[optB86b-vdW] rutile IrO2(100) surface, film 13.5 angstroms in thickness: D(E) averaged from about 0.2 eV below to about 0.2 eV above EF = 0.717 states/eV per atom
[DFT (r2SCAN)] monoclinic ordered Ta0.5Nb0.5As0.25P0.75 (space group Cm): formation energy = -0.97 eV per atom
[TPSS] rhombohedral CdInAlO4 (space group R3m) (remark: doubtful: it includes the strain energy of another functional's geometry): formation energy = -1.93 eV per atom
[LAK] monoclinic GeHf2N4 (space group P21/m) (remark: doubtful: it includes the strain energy of another functional's geometry): formation energy = -1.20 eV per atom